First-principles data

[r2SCAN-L] Ca3Au2Zn2Sb4 in P-3m1: electronic DOS in a window of about ±0.4 eV centered on the Fermi energy = 0.104 states/eV per atom
[r2SCAN-L] Zr3Ru4Ga in R-3m: electronic DOS in a window of about ±0.4 eV centered on the Fermi energy = 0.402 states/eV per atom
[r2SCAN+SOC] Y2FeAl4Ge2 in I4/mmm, neutral Y monovacancy, calculated in a cell of 36 atoms: electronic DOS in a window of about ±0.4 eV centered on the Fermi energy = 0.417 states/eV per atom
[PBEsol] SrSi2 in R-3m, neutral Sr monovacancy, calculated in a cell of 24 atoms: electronic DOS in a window of about ±0.4 eV centered on the Fermi energy = 0.266 states/eV per atom
[TASK] Ti4NiGaN2 in P-6m2, In at the Ga position, 1 of 4 replaced: electronic DOS in a window of about ±0.4 eV centered on the Fermi energy = 0.572 states/eV per atom
[PBEsol] NpOSe in P4/nmm, Sb at the Se position, 1 of 8 replaced (remark: doubtful): electronic DOS in a window of about ±0.4 eV centered on the Fermi energy = 1.777 states/eV per atom, spin polarization near the Fermi level = 86.54 %
[r2SCAN-L] Hf2ZrSnSe8 in P2/m, Cl at the Se position (site 2 of 4), 1 of 16 replaced: electronic DOS in a window of about ±0.4 eV centered on the Fermi energy = 0.143 states/eV per atom
[optB86b-vdW] ordered Zr0.75Ti0.25As in P3m1, neutral Zr monovacancy (site 2 of 3), calculated in a cell of 32 atoms: electronic DOS in a window of about ±0.4 eV centered on the Fermi energy = 0.463 states/eV per atom